ordered Ti0.25Zr0.75Co [Pmmm]
functional: PET-OMat-S (machine-learned potential)
formation enthalpy: -0.31 eV per atom